First-principles data

Crystal; Case; Functional; Remark; Result
reaction Rh(C2H4)2(acac)* → Rh(CH3C(O)CHC(CH2)O)(C2H4)2* + H* on Rh(211) precovered with 5.6 Al per nm²; 1.78 nm² cell, acac: acetylacetonate; harmonic transition-state theory on optB88-vdW//rev-vdW-DF2; "the same calculation in rev-vdW-DF2 missed its lab check on clean surfaces' barriers; it may split as it lands; may be too fast, as any rise to the separated fragments isn't counted"; "log10 of the forward rate constant in s⁻¹ (200 °C) 6.5; log10 of the forward rate constant in s⁻¹ (300 °C) 7.3; log10 of the forward rate constant in s⁻¹ (400 °C) 7.9"
oxygen loss from adsorbed HCOOH (HCOOH* → CHOH* + O*) on the Ir(111) slab carrying 1.9 preadsorbed C5H4Me groups per nm²; surface cell area 1.61 nm²; harmonic transition-state theory on optB88-vdW//rev-vdW-DF2; the same calculation in rev-vdW-DF2 missed its lab check on clean surfaces' barriers; "log10 of the forward rate constant in s⁻¹ (200 °C) 4.1; log10 of the forward rate constant in s⁻¹ (300 °C) 5.4; log10 of the forward rate constant in s⁻¹ (400 °C) 6.4; log10 of the backward rate constant in s⁻¹ (300 °C, per site at unit coverages) 7.2"
CH₃OH* → CH₃O* + H* on Ru(0001) precovered with 2.9 CH₂CHCH₂/nm²; surface cell area 1.02 nm²; harmonic transition-state theory on optB88-vdW//rev-vdW-DF2; the same calculation in rev-vdW-DF2 missed its lab check on clean surfaces' barriers; "log10 of the forward rate constant in s⁻¹ (200 °C) 6.6; log10 of the forward rate constant in s⁻¹ (300 °C) 7.4; log10 of the forward rate constant in s⁻¹ (400 °C) 7.9; log10 of the backward rate constant in s⁻¹ (300 °C, per site at unit coverages) 2.9"
NH₃* → NH₂* + H* on Mo(110) precovered with 1.8 CH₂CHCHCH₂/nm²; surface cell area 1.12 nm²; harmonic transition-state theory on rev-vdW-DF2; "this method missed its lab check on clean surfaces' barriers; the layer has a lower arrangement that the search missed"; "log10 of the forward rate constant in s⁻¹ (200 °C) 6.4; log10 of the forward rate constant in s⁻¹ (300 °C) 7.4; log10 of the forward rate constant in s⁻¹ (400 °C) 8.2; log10 of the backward rate constant in s⁻¹ (300 °C, per site at unit coverages) -2.8"